DFT results

According to r²SCAN on r²SCAN+rVV10 geometries, a free-standing (001) slab of tetragonal (P42/nmc) HfO2 with 2 cation layers (H2O adsorbed on both surfaces at 2 per 25 Å² each, indexed to lattice parameters 3.6, 3.6 and 5.2 Å) (remark: not checked against measurements; the film left that phase as it relaxed, and what it became depends on the search) has a slab energy in excess of the bulk crystal and free H2O at 0 K, divided by the total area of both surfaces of -0.221 J m-2 and a total energy referenced to the bulk monoclinic (P21/c) crystal and isolated H2O molecules at T = 0 K of -28.2 meV per cation.

At the r²SCAN on r²SCAN+rVV10 geometries level, a substrate-free Hf0.5Zr0.5O2 film 2 cation layers thick, cut parallel to the (100) plane of the non-polar Pbcn crystal (orientation given in the axes of a 4.9 × 5.7 × 5.2 Å cell, Hf planes alternating with Zr planes, both faces clean) (remark: not checked against measurements; the film left that phase as it relaxed, and what it became depends on the search) shows a surface excess energy per unit area relative to the parent crystal, averaged over both sides of 1.324 J m-2, an energy difference E − E_m (m: bulk monoclinic P21/c phase) of 1333.4 meV per cation and an absolute electrostatic potential energy difference between the vacuum regions on either side of the slab of 0.00 eV.

According to r²SCAN on r²SCAN+rVV10 geometries, a free-standing (111) slab of polar orthorhombic (Pca21) ZrO2 with 10 cation layers (bulk P ∥ c, clean slab) (remark: not checked against measurements; includes the effect of the field from its faces' net charge) has a surface excess energy per unit area relative to the parent crystal, averaged over both sides of 1.488 J m-2 and an energy difference E − E_m (m: bulk monoclinic P21/c phase) of 262.5 meV per cation.